Relaxed structures from a DFT study of B on Si's site at the C core of the Frank partial of vacancy type in SiC (P63mc)

They can include metastable forms and reference structures, such as a clean host or a free molecule. Learned potentials proposed many of the starting structures, and made any amorphous part.

The defect in the dipole's cell (BC360Si359, charge +1), relaxed in r2SCAN:
720
Lattice="15.9459 -19.0004 0.0069 16.0182 19.0004 0.1043 0 0 12.3107" pbc="T T T"
C 15.935 -9.072 0.032
Si 19.474 -8.436 0.048
Si 10.654 -5.569 0.023
C 9.058 2.794 0.038
C 14.193 -6.484 0.055
C 19.48 -6.548 0.073
Si 15.981 -5.928 0.072
Si 21.235 -5.867 0.075
C 16.026 -4.057 0.111
C 21.251 -4 0.096
C 10.688 -3.694 0.08
Si 17.792 -3.437 0.113
Si 12.527 -3.317 0.117
Si 10.752 3.77 0.129
Si 21.251 3.989 0.145
Si 16.038 4.061 0.149
C 10.7 5.618 0.098
Si 7.126 5.74 0.053
C 21.278 5.85 0.105
C 16.014 5.933 0.119
Si 12.468 6.386 0.109
Si 17.775 6.572 0.112
C 7.131 7.648 0.057
C 12.472 8.26 0.09
C 17.77 8.464 0.088
Si 10.663 8.685 0.078
Si 15.995 9.081 0.087
C 17.866 -1.564 0.153
C 12.627 -1.482 0.211
Si 16.128 -0.932 0.165
Si 21.357 -0.914 0.152
C 16.122 0.933 0.194
C 10.973 0.976 0.244
Si 14.391 1.559 0.204
Si 19.54 1.551 0.222
C 14.297 3.416 0.156
C 19.494 3.421 0.154
Si 10.91 -0.804 0.283
C 21.275 0.915 0.304
Si 6.391 0.261 1.23
C 25.259 0.46 1.345
C 7.979 -3.348 1.416
C 2.63 -2.902 1.447
Si 4.456 -2.317 1.426
C 4.53 -0.362 1.369
Si 0.794 0.324 1.428
C 16.789 -16.753 1.469
C 18.622 -14.203 1.517
C 13.235 -14.037 1.5
Si 15.033 -13.487 1.512
Si 20.409 -13.521 1.54
C 15.043 -11.569 1.542
C 9.732 -11.098 1.519
Si 13.287 -10.821 1.537
C 7.944 -8.39 1.502
Si 11.514 -8.147 1.541
C 6.156 -5.688 1.48
Si 7.96 -5.25 1.463
Si 24.227 -1.104 1.539
C 30.898 -0.305 1.538
Si 27.187 0.531 1.478
C 6.379 2.268 1.473
Si 2.668 2.877 1.468
C 20.403 -11.593 1.568
Si 18.609 -10.997 1.559
C 18.599 -9.098 1.581
C 13.265 -8.927 1.557
C 23.926 -8.75 1.596
Si 16.83 -8.457 1.578
Si 22.119 -8.308 1.593
C 16.843 -6.567 1.607
C 22.117 -6.44 1.61
C 11.516 -6.261 1.56
Si 18.61 -5.938 1.616
Si 13.336 -5.828 1.595
Si 23.865 -5.711 1.599
C 18.643 -4.064 1.645
C 13.388 -3.974 1.642
C 23.843 -3.891 1.598
Si 20.395 -3.405 1.643
Si 9.792 -3.05 1.632
Si 25.496 -2.976 1.591
C 29.111 -2.932 1.566
C 27.368 2.521 1.562
Si 29.189 3.027 1.575
Si 8.086 3.243 1.566
Si 23.879 3.799 1.576
C 8.052 5.175 1.583
C 23.935 5.646 1.588
Si 25.756 6.003 1.601
Si 9.784 6.097 1.629
Si 20.417 6.506 1.642
C 9.8 7.98 1.618
Si 7.986 8.373 1.595
C 15.126 8.426 1.63
C 20.419 8.389 1.62
Si 23.995 8.719 1.609
Si 13.333 8.947 1.626
Si 18.656 9.075 1.623
C 13.321 10.845 1.604
C 18.641 10.973 1.604
Si 11.511 11.301 1.598
Si 22.198 11.404 1.603
Si 16.858 11.633 1.602
C 11.496 13.216 1.587
C 16.841 13.556 1.582
Si 13.217 14.09 1.579
Si 18.636 14.169 1.577
Si 14.973 16.756 1.555
Si 15.176 -3.414 1.653
C 15.26 -1.547 1.698
C 20.487 -1.544 1.684
Si 13.534 -0.905 1.725
Si 18.728 -0.937 1.695
C 13.533 0.936 1.738
Si 16.958 1.564 1.73
C 11.68 3.345 1.692
C 16.897 3.44 1.692
C 22.094 3.358 1.689
Si 13.417 4.001 1.688
Si 18.644 4.056 1.689
C 13.376 5.849 1.655
C 18.643 5.931 1.656
Si 15.131 6.542 1.653
C 18.693 0.928 1.751
Si 11.793 1.538 1.767
C 9.819 -1.199 1.893
Si 22.168 1.513 1.882
C 8.681 -0.35 2.373
C 7.278 -0.674 2.679
Si 24.479 1.274 2.831
Si 7.133 -2.608 2.922
Si 3.57 0.305 2.925
C 14.044 -16.691 3.004
Si 15.875 -16.097 3.013
C 15.916 -14.173 3.046
Si 12.384 -13.297 3.044
Si 8.847 -7.858 3.042
C 8.831 -5.959 3.022
Si 5.294 -4.979 3.013
C 5.314 -3.045 2.978
C 1.726 -0.326 2.958
C 28.062 -0.269 3.04
C 3.597 2.234 2.997
Si 5.414 2.908 3.015
Si 17.714 -13.556 3.059
C 17.719 -11.638 3.091
C 12.385 -11.383 3.072
Si 15.943 -10.969 3.087
Si 21.27 -10.892 3.113
Si 10.639 -10.57 3.062
C 15.935 -9.072 3.11
C 21.255 -9.003 3.127
C 10.601 -8.677 3.074
Si 14.178 -8.364 3.103
Si 19.475 -8.437 3.126
Si 24.799 -8.041 3.136
C 14.192 -6.484 3.131
C 24.8 -6.17 3.137
Si 15.98 -5.928 3.149
Si 10.659 -5.583 3.103
Si 26.521 -5.267 3.132
Si 22.99 -3.317 3.136
C 26.493 -3.337 3.127
Si 28.158 -2.332 3.1
C 23.153 -1.421 3.11
Si 29.962 0.357 3.073
C 24.7 3.092 3.093
Si 26.545 3.325 3.111
C 5.392 4.863 3.068
C 26.604 5.248 3.136
Si 7.132 5.724 3.115
Si 23.076 6.327 3.139
C 7.135 7.637 3.125
C 23.078 8.202 3.147
C 10.664 10.564 3.138
C 21.301 10.84 3.145
C 15.975 10.982 3.145
Si 14.175 11.555 3.139
Si 19.532 11.576 3.142
C 14.147 13.495 3.121
C 19.516 13.492 3.122
Si 15.928 14.187 3.118
C 15.904 16.117 3.097
Si 17.726 16.748 3.087
C 19.481 -6.549 3.151
Si 21.235 -5.867 3.152
C 16.024 -4.056 3.185
C 21.251 -4 3.173
C 10.706 -3.713 3.16
Si 17.791 -3.437 3.189
Si 12.545 -3.339 3.188
C 17.864 -1.563 3.228
Si 16.125 -0.933 3.238
Si 21.356 -0.915 3.229
C 8.991 2.872 3.17
C 14.293 3.413 3.231
C 19.494 3.421 3.232
Si 10.743 3.766 3.218
Si 21.251 3.989 3.223
Si 16.035 4.059 3.226
C 10.691 5.614 3.183
C 21.278 5.85 3.183
C 16.012 5.931 3.196
Si 12.464 6.383 3.189
Si 17.773 6.571 3.19
C 12.471 8.258 3.168
C 17.77 8.463 3.167
Si 10.662 8.684 3.156
Si 21.321 8.95 3.156
Si 15.994 9.08 3.166
C 12.677 -1.51 3.266
C 11.03 0.92 3.341
C 16.111 0.932 3.263
Si 14.374 1.555 3.271
Si 19.539 1.551 3.299
Si 10.984 -0.863 3.36
C 21.275 0.915 3.382
Si 9.234 1.066 3.459
Si 6.308 0.228 4.326
C 4.484 -0.368 4.442
C 25.259 0.459 4.423
C 16.787 -16.753 4.546
Si 7.969 -5.248 4.548
C 7.997 -3.343 4.494
C 2.622 -2.907 4.527
Si 4.444 -2.326 4.506
Si 0.79 0.324 4.505
C 6.351 2.273 4.547
Si 2.666 2.878 4.544
C 18.622 -14.202 4.593
C 13.235 -14.037 4.578
Si 15.033 -13.487 4.59
Si 20.41 -13.52 4.616
C 15.043 -11.569 4.62
C 20.405 -11.592 4.644
C 9.733 -11.098 4.598
Si 18.609 -10.997 4.636
Si 13.287 -10.822 4.615
C 13.266 -8.928 4.635
C 7.945 -8.39 4.582
Si 11.515 -8.149 4.62
C 11.518 -6.265 4.642
C 6.161 -5.685 4.558
C 29.11 -2.932 4.643
Si 24.226 -1.104 4.617
C 30.896 -0.306 4.615
Si 27.187 0.531 4.556
C 27.368 2.521 4.639
Si 14.971 16.755 4.633
C 18.599 -9.098 4.658
C 23.924 -8.751 4.672
Si 16.83 -8.456 4.656
Si 22.119 -8.308 4.671
C 16.841 -6.566 4.684
C 22.117 -6.439 4.688
Si 18.609 -5.937 4.693
Si 13.338 -5.832 4.675
Si 23.865 -5.711 4.677
C 18.642 -4.064 4.722
C 13.393 -3.98 4.723
C 23.843 -3.891 4.675
Si 15.18 -3.417 4.732
Si 20.394 -3.405 4.72
Si 9.817 -3.026 4.703
Si 25.496 -2.976 4.669
Si 29.189 3.027 4.652
Si 8.037 3.309 4.691
Si 23.88 3.799 4.654
C 8.034 5.212 4.679
C 23.935 5.646 4.666
C 13.373 5.844 4.733
C 18.642 5.93 4.733
Si 25.756 6.003 4.679
Si 9.781 6.103 4.713
Si 15.129 6.539 4.731
Si 20.417 6.506 4.72
C 9.799 7.983 4.698
Si 7.984 8.371 4.67
C 15.125 8.424 4.709
C 20.418 8.388 4.7
Si 23.995 8.719 4.688
Si 13.332 8.945 4.704
Si 18.656 9.074 4.703
C 13.32 10.844 4.682
C 18.64 10.972 4.686
Si 11.511 11.3 4.675
Si 22.2 11.404 4.682
Si 16.857 11.631 4.681
C 11.496 13.215 4.664
C 16.838 13.554 4.661
Si 13.217 14.089 4.657
Si 18.632 14.165 4.656
C 15.269 -1.552 4.777
C 20.486 -1.544 4.761
Si 13.546 -0.914 4.808
Si 18.727 -0.937 4.771
C 13.556 0.928 4.824
C 18.69 0.927 4.826
Si 16.954 1.563 4.803
C 11.678 3.323 4.768
C 16.896 3.439 4.768
C 22.094 3.358 4.766
Si 13.414 3.995 4.765
Si 18.643 4.055 4.765
C 9.957 -1.191 4.923
Si 11.822 1.512 4.869
Si 22.167 1.513 4.959
C 8.778 -0.118 5.139
C 7.333 -0.585 5.649
Si 24.48 1.274 5.909
Si 7.181 -2.533 5.983
C 1.717 -0.326 6.037
Si 3.554 0.305 6.008
C 14.044 -16.691 6.082
Si 15.875 -16.097 6.091
C 15.917 -14.173 6.124
Si 17.715 -13.556 6.137
Si 12.384 -13.297 6.122
C 12.386 -11.382 6.15
Si 10.639 -10.569 6.14
Si 8.848 -7.855 6.122
C 8.833 -5.955 6.103
Si 5.31 -4.957 6.089
C 5.346 -3.007 6.051
C 28.062 -0.269 6.118
C 3.588 2.235 6.076
Si 5.4 2.91 6.099
C 5.387 4.867 6.147
C 17.719 -11.637 6.168
Si 15.943 -10.968 6.164
Si 21.265 -10.885 6.192
C 15.935 -9.072 6.188
C 21.252 -8.998 6.204
C 10.602 -8.676 6.153
Si 14.178 -8.364 6.182
Si 19.473 -8.435 6.204
Si 24.798 -8.041 6.213
C 14.193 -6.484 6.212
C 19.479 -6.547 6.229
C 24.799 -6.171 6.214
Si 15.98 -5.929 6.228
Si 21.235 -5.866 6.23
Si 10.66 -5.575 6.183
Si 26.521 -5.267 6.21
C 10.706 -3.709 6.239
Si 22.989 -3.317 6.214
C 26.493 -3.337 6.205
Si 28.158 -2.333 6.177
C 23.152 -1.421 6.188
Si 29.962 0.357 6.152
C 24.7 3.092 6.171
Si 26.546 3.325 6.189
C 26.604 5.248 6.213
Si 7.119 5.749 6.205
Si 23.076 6.328 6.217
C 7.129 7.653 6.207
C 23.078 8.203 6.225
C 12.47 8.257 6.246
C 17.769 8.462 6.246
Si 10.662 8.686 6.234
Si 21.322 8.952 6.235
Si 15.993 9.079 6.244
C 10.664 10.565 6.215
C 21.303 10.843 6.224
C 15.974 10.982 6.223
Si 14.175 11.554 6.217
Si 19.537 11.582 6.22
C 14.147 13.495 6.199
C 19.527 13.504 6.199
Si 15.926 14.187 6.196
C 15.902 16.117 6.175
Si 17.723 16.748 6.166
C 16.025 -4.057 6.265
C 21.25 -4 6.251
Si 17.792 -3.438 6.268
Si 12.548 -3.337 6.27
C 17.867 -1.564 6.307
Si 16.129 -0.934 6.319
Si 21.355 -0.915 6.307
C 16.121 0.93 6.343
C 8.989 2.865 6.252
C 14.295 3.412 6.308
C 19.494 3.421 6.309
Si 10.738 3.755 6.296
Si 21.251 3.988 6.3
Si 16.036 4.058 6.302
C 10.691 5.609 6.26
C 21.278 5.849 6.261
C 16.012 5.931 6.274
Si 12.463 6.381 6.267
Si 17.773 6.571 6.268
C 12.693 -1.51 6.353
Si 10.99 -0.871 6.426
C 11.04 0.918 6.44
Si 14.389 1.553 6.353
Si 19.538 1.55 6.375
C 21.274 0.915 6.458
Si 9.225 1.034 6.551
Si 6.333 0.253 7.404
C 4.493 -0.356 7.51
C 25.259 0.459 7.501
C 16.785 -16.753 7.625
C 6.165 -5.675 7.635
Si 7.969 -5.228 7.622
C 7.998 -3.317 7.569
C 2.629 -2.901 7.602
Si 4.455 -2.309 7.579
Si 0.789 0.324 7.586
Si 27.187 0.531 7.634
C 6.351 2.288 7.627
Si 2.663 2.879 7.625
C 18.621 -14.201 7.672
C 13.236 -14.037 7.656
Si 15.033 -13.487 7.668
Si 20.407 -13.517 7.696
C 15.044 -11.569 7.698
C 20.403 -11.59 7.723
C 9.732 -11.098 7.675
Si 18.608 -10.996 7.714
Si 13.287 -10.82 7.693
C 18.598 -9.097 7.736
C 13.266 -8.926 7.714
Si 16.829 -8.456 7.734
C 7.945 -8.387 7.66
Si 22.118 -8.306 7.749
Si 11.514 -8.145 7.7
C 11.517 -6.259 7.724
Si 25.496 -2.976 7.747
C 29.11 -2.932 7.722
Si 24.226 -1.104 7.694
C 30.895 -0.306 7.695
C 27.368 2.521 7.717
Si 29.189 3.027 7.731
Si 23.879 3.799 7.731
C 23.935 5.646 7.743
C 11.496 13.216 7.742
C 16.842 13.557 7.738
Si 13.217 14.09 7.735
Si 18.637 14.172 7.733
Si 14.971 16.755 7.711
C 23.924 -8.748 7.751
C 16.841 -6.566 7.763
C 22.116 -6.438 7.765
Si 18.608 -5.937 7.771
Si 13.337 -5.829 7.756
Si 23.864 -5.711 7.754
C 18.642 -4.063 7.801
C 13.392 -3.978 7.806
C 23.843 -3.891 7.753
Si 15.18 -3.416 7.812
Si 20.394 -3.405 7.799
Si 9.814 -3.008 7.782
C 20.486 -1.544 7.84
Si 8.04 3.322 7.764
C 11.685 3.327 7.844
C 16.898 3.439 7.845
C 22.094 3.358 7.844
Si 13.418 3.997 7.842
Si 18.645 4.055 7.843
C 8.03 5.224 7.756
C 13.376 5.845 7.81
C 18.643 5.931 7.811
Si 25.756 6.003 7.757
Si 9.781 6.106 7.789
Si 15.131 6.54 7.808
Si 20.417 6.507 7.797
C 9.799 7.985 7.774
Si 7.983 8.376 7.751
C 15.125 8.425 7.786
C 20.419 8.39 7.777
Si 23.995 8.722 7.766
Si 13.332 8.946 7.781
Si 18.657 9.076 7.78
C 13.32 10.844 7.759
C 18.642 10.976 7.762
Si 11.511 11.301 7.753
Si 22.202 11.412 7.759
Si 16.858 11.634 7.758
C 15.274 -1.552 7.86
Si 13.551 -0.912 7.89
Si 18.727 -0.938 7.851
C 13.57 0.93 7.905
C 18.694 0.927 7.905
Si 11.838 1.516 7.947
Si 16.959 1.562 7.883
C 9.947 -1.172 7.997
Si 22.167 1.513 8.036
C 8.77 -0.07 8.22
C 7.298 -0.552 8.767
Si 24.479 1.274 8.986
C 5.346 -3.001 9.127
Si 7.176 -2.509 9.059
C 1.726 -0.324 9.116
Si 3.571 0.309 9.086
C 14.044 -16.691 9.161
Si 15.875 -16.097 9.17
C 15.916 -14.172 9.202
Si 17.714 -13.556 9.216
Si 12.384 -13.296 9.2
C 17.719 -11.637 9.247
C 12.385 -11.382 9.227
Si 15.943 -10.968 9.243
Si 10.638 -10.568 9.218
C 10.6 -8.674 9.23
Si 8.847 -7.848 9.199
C 8.831 -5.943 9.181
Si 5.312 -4.949 9.165
C 28.062 -0.269 9.196
Si 29.963 0.357 9.231
C 3.591 2.238 9.155
Si 5.403 2.916 9.177
C 24.7 3.092 9.249
C 5.387 4.872 9.226
Si 17.729 16.751 9.243
Si 21.265 -10.885 9.271
C 15.935 -9.072 9.266
C 21.252 -8.998 9.282
Si 14.178 -8.363 9.261
Si 19.473 -8.435 9.281
Si 24.798 -8.04 9.292
C 14.192 -6.482 9.292
C 19.479 -6.547 9.306
C 24.799 -6.17 9.292
Si 15.98 -5.928 9.307
Si 21.235 -5.866 9.308
Si 10.657 -5.562 9.263
Si 26.521 -5.266 9.288
C 16.024 -4.056 9.346
C 21.251 -4 9.329
C 10.7 -3.687 9.324
Si 17.791 -3.437 9.348
Si 12.543 -3.328 9.35
Si 22.99 -3.317 9.291
C 26.493 -3.337 9.283
Si 28.158 -2.332 9.255
C 23.153 -1.421 9.266
C 9 2.891 9.318
Si 26.545 3.325 9.266
C 26.604 5.248 9.291
C 10.696 5.616 9.335
Si 7.12 5.751 9.285
C 21.278 5.85 9.338
Si 23.076 6.328 9.294
Si 12.466 6.385 9.343
Si 17.775 6.572 9.345
C 7.129 7.654 9.288
C 23.078 8.203 9.302
C 12.471 8.259 9.323
C 17.77 8.465 9.322
Si 10.662 8.687 9.311
Si 21.322 8.954 9.312
Si 15.995 9.081 9.321
C 10.664 10.566 9.293
C 21.304 10.847 9.3
C 15.975 10.984 9.3
Si 14.176 11.556 9.295
Si 19.539 11.586 9.297
C 14.148 13.496 9.276
C 19.529 13.508 9.276
Si 15.929 14.189 9.273
C 15.906 16.119 9.253
C 17.866 -1.564 9.388
C 12.683 -1.501 9.435
Si 16.127 -0.934 9.402
Si 21.356 -0.915 9.385
C 16.127 0.931 9.424
Si 14.398 1.556 9.432
C 14.301 3.414 9.385
C 19.494 3.421 9.387
Si 10.748 3.766 9.369
Si 21.251 3.988 9.378
Si 16.04 4.06 9.38
C 16.015 5.932 9.351
Si 10.979 -0.854 9.505
C 11.057 0.933 9.514
C 21.275 0.915 9.537
Si 19.539 1.55 9.454
Si 9.248 1.075 9.606
Si 6.373 0.262 10.485
C 7.989 -3.302 10.649
C 4.515 -0.353 10.59
C 25.259 0.459 10.578
C 16.789 -16.753 10.704
C 13.235 -14.037 10.733
Si 15.033 -13.487 10.746
C 7.944 -8.387 10.735
C 6.165 -5.672 10.712
Si 7.967 -5.22 10.701
C 2.633 -2.899 10.68
Si 4.461 -2.303 10.656
Si 0.796 0.325 10.664
Si 27.187 0.531 10.712
C 6.359 2.296 10.7
Si 2.668 2.878 10.704
C 18.622 -14.202 10.751
Si 20.409 -13.519 10.776
C 15.043 -11.569 10.776
C 20.404 -11.591 10.803
C 9.732 -11.098 10.752
Si 18.609 -10.997 10.793
Si 13.287 -10.821 10.77
C 18.598 -9.097 10.814
C 13.265 -8.927 10.791
C 23.924 -8.748 10.829
Si 16.83 -8.456 10.812
Si 22.118 -8.306 10.827
Si 11.513 -8.144 10.775
C 16.843 -6.566 10.841
C 22.117 -6.438 10.843
C 11.515 -6.258 10.798
Si 18.609 -5.937 10.849
Si 13.335 -5.824 10.834
Si 23.865 -5.711 10.832
C 23.843 -3.891 10.831
Si 25.496 -2.976 10.824
C 29.111 -2.931 10.799
Si 24.226 -1.104 10.772
C 30.899 -0.305 10.773
C 27.368 2.521 10.795
Si 29.189 3.027 10.808
Si 8.049 3.319 10.837
Si 23.879 3.799 10.809
C 8.035 5.221 10.835
C 23.935 5.646 10.821
Si 25.756 6.003 10.834
Si 7.983 8.376 10.831
Si 23.995 8.721 10.842
C 13.321 10.845 10.837
C 18.643 10.977 10.839
Si 11.511 11.302 10.831
Si 22.202 11.414 10.836
Si 16.859 11.635 10.835
C 11.496 13.216 10.82
C 16.843 13.558 10.815
Si 13.217 14.09 10.812
Si 18.64 14.174 10.81
Si 14.973 16.756 10.788
C 18.643 -4.064 10.879
C 13.385 -3.969 10.887
Si 15.175 -3.415 10.892
Si 20.395 -3.405 10.877
Si 9.795 -2.976 10.865
C 15.26 -1.55 10.943
C 20.487 -1.544 10.918
Si 18.729 -0.937 10.929
C 11.699 3.335 10.918
C 16.898 3.44 10.925
C 22.094 3.358 10.922
Si 13.426 4.002 10.917
Si 18.645 4.056 10.921
C 13.38 5.85 10.886
C 18.643 5.931 10.888
Si 9.783 6.108 10.865
Si 15.133 6.543 10.885
Si 20.417 6.507 10.875
C 9.799 7.987 10.851
C 15.127 8.427 10.863
C 20.419 8.39 10.853
Si 13.333 8.948 10.858
Si 18.657 9.077 10.857
Si 13.533 -0.909 10.975
C 13.579 0.931 10.984
C 18.694 0.928 10.984
Si 11.859 1.526 11.013
Si 16.96 1.564 10.964
C 9.905 -1.125 11.097
Si 22.167 1.513 11.114
C 8.805 0.059 11.404
C 7.331 -0.471 11.908
Si 7.188 -2.491 12.149
Si 24.48 1.274 12.064
C 14.044 -16.691 12.238
Si 15.876 -16.097 12.247
Si 5.315 -4.948 12.243
C 5.354 -2.992 12.207
C 1.735 -0.325 12.195
Si 3.586 0.305 12.162
B 9.495 1.279 12.222
C 3.6 2.235 12.235
C 15.916 -14.172 12.28
Si 17.714 -13.556 12.293
Si 12.383 -13.297 12.277
C 17.719 -11.638 12.324
C 12.385 -11.382 12.304
Si 15.943 -10.968 12.32
Si 21.267 -10.888 12.35
Si 10.638 -10.569 12.294
C 10.6 -8.676 12.306
Si 14.178 -8.364 12.336
Si 8.846 -7.854 12.274
C 8.829 -5.953 12.254
Si 28.159 -2.332 12.333
C 23.153 -1.421 12.344
C 28.062 -0.269 12.273
Si 29.963 0.357 12.307
Si 5.415 2.907 12.252
C 24.7 3.092 12.326
Si 26.545 3.325 12.344
C 5.391 4.865 12.307
C 15.906 16.119 12.33
Si 17.73 16.75 12.32
C 21.253 -9 12.36
Si 24.799 -8.04 12.37
C 24.8 -6.17 12.37
Si 26.521 -5.266 12.366
Si 22.99 -3.317 12.369
C 26.493 -3.337 12.36
C 26.603 5.248 12.368
Si 23.076 6.328 12.371
C 23.078 8.203 12.379
Si 21.322 8.952 12.388
C 10.664 10.565 12.371
C 21.303 10.843 12.375
C 15.975 10.984 12.377
Si 14.176 11.556 12.372
Si 19.539 11.585 12.374
C 14.148 13.497 12.354
C 19.531 13.51 12.354
Si 15.929 14.189 12.35
